H-terminated Si(100)-(2×1) (one H per dimer atom), etch step (*Si)2(*SiH)Si• + NF3(g) → (*Si)2(*SiH)SiF + NF2(g) (the dangling bond taking F from NF3), cell area 1.18 nm² by transition-state theory on HSE06-D3(BJ)//r2SCAN+rVV10 with a CCSD(T) cluster correction (remark: this method missed its lab check on barriers; semilocal DFT tends to lower or remove radicals' barriers) => log10 of the elementary-step rate per free surface site in s⁻¹ from the gas at p = 1 Torr and T = 25 °C -1.4, log10 of the elementary-step rate per free surface site in s⁻¹ from the gas at p = 1 Torr and T = 250 °C 0.6, log10 of the elementary-step rate per free surface site in s⁻¹ from the gas at p = 1 Torr and T = 600 °C 1.9, log₁₀[k(25 °C)/s⁻¹] for reaction from the adsorbed complex 7.5
H-terminated Si(001)-(2×1), reaction GeH3SiH3(g) + H* → GeH3* + SiH4(g) (exchange with a surface group; the molecule's Ge atom gives one of its own H atoms to the leaving group, and takes the surface's) at a surface Ge atom next to Si, cell area 2.36 nm² by transition-state theory on r2SCAN+rVV10 (remark: not checked against measurements) => common logarithm of the reaction rate in s⁻¹ per open site under 1 Torr of reactant gas at 400 °C -6.3, common logarithm of the reaction rate in s⁻¹ per open site under 1 Torr of reactant gas at 600 °C -4.1, common logarithm of the reaction rate in s⁻¹ per open site under 1 Torr of reactant gas at 800 °C -2.7, common logarithm of the reaction rate in s⁻¹ per open site under 1 Torr of reactant gas at 1000 °C -1.7, log10(k_f/s⁻¹) at 400 °C starting from the adsorbed pre-reaction complex 2.4, log10(k_f/s⁻¹) at 600 °C starting from the adsorbed pre-reaction complex 5.0
α-cristobalite SiO2(101) surface with a single-silanol density of 4.9 nm⁻², reaction O-SiH2Me* + O3 → O-SiH2(OOOMe)* (oxidant's insertion; following O-H* + SiH3Me → O-SiH2Me* + H2; the grafted Si is bonded to one O of the surface), 1.63 nm² supercell by transition-state theory on rev-vdW-DF2//r2SCAN+rVV10 (remark: not checked against measurements; a lower path may exist; one determinant describes ozone poorly) => common logarithm of the barrier-crossing frequency per free site, in s⁻¹, from the gas at 1 Torr and 100 °C -5.8, common logarithm of the barrier-crossing frequency per free site, in s⁻¹, from the gas at 1 Torr and 200 °C -4.2, common logarithm of the barrier-crossing frequency per free site, in s⁻¹, from the gas at 1 Torr and 300 °C -3.2, common logarithm of the barrier-crossing frequency per free site, in s⁻¹, from the gas at 1 Torr and 400 °C -2.4, lg(k/s⁻¹), adsorbed state → TS, at 100 °C 1.7, lg(k/s⁻¹), adsorbed state → TS, at 200 °C 3.8
β-Si3N4(0001) with NH2 at 6.0 × 10¹⁴ cm⁻² and NH at 6.0 × 10¹⁴ cm⁻², reaction N-H* + TiF4 → N-TiF3* + HF (first ligand exchange), cell area 1.50 nm² by transition-state theory on RPBE//r2SCAN+rVV10 (remark: r2SCAN+rVV10 missed its lab check on barriers; the products lie above the transition state) => common logarithm of the reaction rate in s⁻¹ per open site under 1 Torr of reactant gas at 200 °C -9.0, common logarithm of the reaction rate in s⁻¹ per open site under 1 Torr of reactant gas at 300 °C -7.2, common logarithm of the reaction rate in s⁻¹ per open site under 1 Torr of reactant gas at 400 °C -5.8
otherwise clean GaAs(111)A-2×2, reaction H2(g) + CH3* → H* + CH4(g) (exchange with a surface group; the molecule's H atom bonds to the surface group's C atom, and the rest of the molecule stays on the surface) at a surface Ga atom, a neighbouring As bears H, 1.66 nm² cell by transition-state theory on HSE06-D3(BJ)//r2SCAN+rVV10 (remark: not checked against measurements) => common logarithm of the barrier-crossing frequency per free site, in s⁻¹, from the gas at 1 Torr and 400 °C -7.3, common logarithm of the barrier-crossing frequency per free site, in s⁻¹, from the gas at 1 Torr and 550 °C -5.4, common logarithm of the barrier-crossing frequency per free site, in s⁻¹, from the gas at 1 Torr and 700 °C -4.0